First-principles data

Ac2HgO2S2 (P-3m1) was studied in r2SCAN+rVV10 shifted to the HSE06 gap, where its refractive index perpendicular to the c axis at 589 nm equals 2.04 and its c-axis refractive index at 589 nm equals 2.47.

barium telluride (P6_3/mmc) was studied in r2SCAN+rVV10 shifted to the HSE06 gap, where its refractive index perpendicular to the c axis at 589 nm equals 2.50 and its c-axis refractive index at 589 nm equals 2.53. As measured, BaTe (Fm-3m) has a refractive index of 2.52 (at 535 nm). As measured, BaTe (cubic, Fm-3m) has a refractive index of 2.44 (at 589 nm, 298 K).